crystal	symmetry	system	method	remark	near-Fermi-level density of states (DOS, window half-width ≈ 0.2 eV) [states/eV per atom]
ErAuSn	P6<sub>3</sub>mc	-	r2SCAN	doubtful: the average over energy may be far from the value at the Fermi level itself, and can even change the other way	2.115
HfNbCSn	-	(10-10)-oriented slab, about 8 Å thick, with Pb for the outermost Sn	r2SCAN	-	0.651
AuAg<sub>4</sub>Zn<sub>4</sub>	I4/mmm	(110) face, 12.4 Å film	AM05	-	0.255
La<sub>4</sub>ZnAl<sub>2</sub>	R-3m	(10-11) face, 13.4 Å film	HISS	-	0.751